At the DFT-PBEsol level, monoclinic hafnium oxide in P2_1/c, no. 14 shows an energy relative to the Pca21 structure of -19.67 meV/atom. At the DFT-PBEsol level, CGe2Si3 in P3m1, no. 156 (+2.25% (0001) biaxial strain) (remark: doubtful) shows a density of states within about 0.2 eV of the Fermi level of 0.111 states/eV per atom. According to LDA+U, CrTaO4 in I41md has a net moment of 0.50 μB per atom. According to revPBE, PbCuOF in P4/nmm has a mean electron mass of 0.46 electron masses.